Measurements on RbI3 (Pnma) find a formation enthalpy of -0.898 eV/atom (298 K).
Task: estimate the DFT-r2SCAN result for RbI3 (space group Pnma, No. 62).
Answer: formation energy from the elements -1.09 eV per atom

Q: What does DFT-PBEsol give for Ba2AuCu (space group Amm2, No. 38)?
A: The formation energy from the elements is -0.33 eV per atom.

Task: estimate the PET-OMat-S (machine-learned potential) result for CoMg2In2 (space group P4/mmm, No. 123).
Answer: formation energy from the elements 0.12 eV per atom

Experiment gives PuI3 (Cmcm) a formation enthalpy of -560 kJ/mol, or -1.45 eV/atom (orthorhombic, 298 K).
Q: What does rVV10 give for PuI3 (space group Cmcm, No. 63)?
A: The formation energy from the elements is -1.59 eV per atom.

Q: What does DFT-HSE06 give for PdSe2 (space group Pa-3, No. 205) (remark: doubtful: it includes the strain energy of another functional's geometry)?
A: The formation energy from the elements is -0.26 eV per atom.

Q: What does DFT-r2SCAN give for Zr2CoNi3Ge3 (space group Amm2, No. 38)?
A: The formation energy from the elements is -0.55 eV per atom.

Task: estimate the DFT-PBEsol result for PdNiPtSi2 (space group Pmc2_1, No. 26).
Answer: formation energy from the elements -0.57 eV per atom

Task: estimate the LAK result for CdYCu (space group P-62m, No. 189) (remark: doubtful: it includes the strain energy of another functional's geometry).
Answer: formation energy from the elements -0.25 eV per atom

Task: estimate the DFT-HSE06 result for a freestanding sheet of PbBi2S4 (space group R-3m, No. 166) (1 layer) (remark: doubtful: it includes the strain energy of another functional's geometry).
Answer: formation energy from the elements -0.38 eV per atom

Task: estimate the DFT-PBEsol result for Nb5Pd2 (space group I4/mmm, No. 139).
Answer: formation energy from the elements -0.19 eV per atom

Task: estimate the DFT-PBEsol result for Ti2FeIr2PdZnGa (space group I2_12_12_1, No. 24).
Answer: formation energy from the elements -0.64 eV per atom

Task: estimate the vdW-DF3-opt1 result for Pb5STe4 (space group R-3m, No. 166) (remark: doubtful: it includes the strain energy of another functional's geometry).
Answer: formation energy from the elements -0.43 eV per atom

Task: estimate the PET-OMat-S (machine-learned potential) result for Ti6CN3 (space group P2_1/m, No. 11).
Answer: formation energy from the elements -1.30 eV per atom

Task: estimate the PET-OMat-S (machine-learned potential) result for Cd4ZnSe5 (space group R3m).
Answer: formation energy from the elements -0.63 eV per atom

Q: What does OFR2 give for Zr4AlAs (space group P4/mcc, No. 124) (remark: doubtful: it includes the strain energy of another functional's geometry)?
A: The formation energy from the elements is -0.68 eV per atom.

Task: estimate the DFT-HSE06 result for Ti6N5 (space group C2/m, No. 12) (remark: doubtful: it includes the strain energy of another functional's geometry).
Answer: formation energy from the elements -1.77 eV per atom